First-principles data

| compound | space group | system | theory | remark | result |
|---|---|---|---|---|---|
| Sn substituting for one Si atom in the outermost atomic layer of Si-terminated Mo3Si(110) | - | - | r2SCAN+rVV10 on rescaled rev-vdW-DF2 geometries | the same calculation in rev-vdW-DF2 missed its lab check on pure metals | Sn-for-Si substitution energy vs. α-Sn(s) and Si(s) 0.18 eV; impurity segregation energy, E(this site) − E(same site type 3.2 Å deep) -1.56 eV |
| non-crystalline Si3N4 with 4.3 surface NH2 and 4.3 surface NH per square nanometer | - | (cyclopentadienyl)tris(dimethylamido)hafnium adsorbed on a full inhibitor layer of benzenethiol (bound by PhSH + NH2* → C6H5S* + NH3; 3.4 per nm²), less one molecule per cell,, 1.16 nm² of surface per supercell | rev-vdW-DF2//r2SCAN+rVV10 | not checked against measurements; one patch of a glass that a learned potential made; the slab has a lower form | ΔE_ads for the molecularly adsorbed state (negative = stable) -0.78 eV |
| gas-phase reaction InEt → InH + C2H4 | - | - | transition-state theory on PBE0-D3(BJ) | not checked against measurements; the saddle lies below the separated products | log10 k∞ (s⁻¹) at 200 °C 1.5; log10 k∞ (s⁻¹) at 300 °C 3.5; log10 k∞ (s⁻¹) at 400 °C 4.9 |
| a-Ga-Zn-O (cation ratio Ga:Zn = 5:1) | - | O atom (bonded to 2 Ga and 1 Zn; 3.89 Å from the defect) at an O vacancy holding two H (charge 0; as two H on metals; the missing O was bonded to 3 Ga; nearest metals Ga at 1.6 Å, Ga at 2.0 Å, Ga at 2.1 Å, Ga at 3.5 Å and Ga at 3.5 Å) | HSE06 on r2SCAN geometries | such values missed their lab check; a learned potential made the glass | ¹⁷O QCC (C_Q) 5.13 MHz |
| In-Ga-Zn oxide (amorphous, 2:1:2 metal atomic ratio) | - | In atom (bonded to 5 O; to 4 O without the defect; 3.98 Å from the defect) at an O vacancy (charge +2; the missing O was bonded to 1 Ga and 3 Zn; nearest metals Ga at 1.8 Å, Zn at 2.0 Å, Zn at 2.2 Å, Zn at 2.7 Å and In at 3.6 Å) | r²SCAN | not checked against measurements; a learned potential made the glass; without the cell's charged background, about 0.2 eV higher per unit of positive charge; with the core hole its sign may differ | initial-state ΔBE(In 1s) vs. the In mean in the defect-free film 0.21 eV; In 1s binding energy shift without final-state effects, relative to the same atom in the absence of the defect 0.16 eV |
| bare Cu(110) following bromine adsorption, 8.4 × 10¹⁴ cm⁻² Br added | - | periodic surface cell, 0.72 nm² in area | RPBE//r2SCAN+rVV10 | r2SCAN+rVV10 missed its lab check on level shifts | work function Φ 5.01 eV; work-function difference, modified minus unmodified surface 0.71 eV |
| the 180° domain wall on (110) in polar orthorhombic (Pca21) Hf0.5Zr0.5O2 | - | with the tetragonal pattern reversed and the polar layers in register, cations ordered in planes that alternate along b | HSE06 on r2SCAN+rVV10 geometries | not checked against measurements | theoretical bandgap energy (of a single domain, on the supercell's k-mesh) 5.69 eV; theoretical bandgap energy (with the walls, on the supercell's k-mesh) 5.71 eV; valence-band edge shift with respect to the single domain -0.02 eV; conduction band minimum relative to that of a single domain 0.00 eV |
| HfN | Fm-3m, #225 | random vacancies on the N sublattice, 24% of N sites, equivalent to 12.0 per 100 total lattice sites | PBEsol | - | typical N–N nearest-neighbor distance 3.14 Å; typical nearest-neighbor distance from N to Hf 2.20 Å; typical Hf–Hf nearest-neighbor distance 3.11 Å |
| CH3OH* fragmentation step giving CH3* + OH* on a RhAl(110) slab with an Al/Rh mixed termination | - | - | RPBE//rev-vdW-DF2 | not checked against measurements | ΔrE for separately adsorbed species -0.28 eV |
| clean (100) facet of MgO | - | etch step *Mg + *OH + HCl(g) → *Mg-Cl + H2O(g) (HCl turning OH into H2O; once the site has reacted with 1 HCl), simulation box with 1.41 nm² in-plane area | rev-vdW-DF2//r2SCAN+rVV10 | not checked against measurements; other bonds change too | reaction energy from separated reactants to separated products at the most favorable site found 0.50 eV |
| ion-pair production in the gas phase (e + CClBr → CBr⁺ + Cl⁻ + e) | - | - | ωB97M-V//ωB97X-D3(BJ) | not checked against measurements | thermochemical threshold at 0 K 8.53 eV |
| gas-phase reaction MoOF4 + SiH3OH → Mo(OSiH3)(OH)F4 | - | second reactant: a molecular model of a lone silanol, in its smallest model; surface modeled: silica | transition-state theory with Eckart tunneling on ωB97M-V//ωB97X-D3(BJ) (ωB97X-V for some structures) | not checked against measurements | log10 of the high-pressure-limit rate constant (cm³ molecule⁻¹ s⁻¹) at 100 °C -27.5; log10 of the high-pressure-limit rate constant (cm³ molecule⁻¹ s⁻¹) at 200 °C -24.9; log10 of the high-pressure-limit rate constant (cm³ molecule⁻¹ s⁻¹) at 300 °C -23.2; log10 of the high-pressure-limit rate constant (cm³ molecule⁻¹ s⁻¹) at 400 °C -21.9 |